formula & space group & theory & remark & magnetic moment [μB per atom] \\
\hline
In₂₃BeAg₇MgAs₁₆Se₁₆ & P4̄2m, #111 & HSEsol & - & 0.00 \\
AlFe₂Cr₁₁ & P4/mmm, #123 & DFT (r2SCAN) & the magnetic order is undecided & 0.16 \\
Rb2Ba5F12 & R-3m & r2SCAN+rVV10 & - & 0.00 \\
Zn₉O₉HF & P1, #1 & HSE06+D3 & - & 0.00 \\